{"formula": "Mg4SeTe3", "sg": "Cm", "case": "+3% (001) biaxial strain", "xc": "B3LYP", "theoretical bandgap [eV]": 3.06}
{"formula": "yttrium scandium indium nitride YSc2In2N5", "sg": "R3m", "case": "[1-100] axis strained uniaxially by +0.75%", "xc": "PBE", "mean lateral strain ε_lat [%]": -0.157}
{"formula": "potassium scandium zirconium oxide KScZr2O6", "sg": "P4/mmm", "xc": "PW91", "remark": "doubtful: it includes the strain energy of another functional's geometry", "enthalpy of formation [eV per atom]": -2.93}
{"formula": "In2PSb", "sg": "P-4m2", "xc": "r2SCAN", "minimum optical phonon frequency ω_min at the Γ point (imaginary modes negative) [cm^-1]": 50.61}